First-principles data

1. bare β-Ga2O3(010), Cl atom (bonded to 2 Ga of the surface) of reacted BCl3 (split into BCl2 (on Ga and O) and Cl (on Ga)), coverage 0.73 per nm²: r2SCAN+rVV10 (remark: the surface is metastable, as it has a lower form; other products may be lower) shortest Cl–Ga_surf bond distance 2.26 Å, max. Cl-Ga bond length (adsorbate-substrate) 2.48 Å, vertical distance above the highest heavy atom of the adsorbate-free surface 1.6 Å
2. WF6 adsorbed on hydroxylated α-quartz SiO2(10-10) (7.6 vicinal SiOH nm⁻²), molecularly adsorbed at 0.76 per nm²: r2SCAN+rVV10 shortest nonbonded distance from W of the adsorbed species to O of the substrate surface 3.67 Å, largest change in d(W–F) from the free to the adsorbed molecule 0.010 Å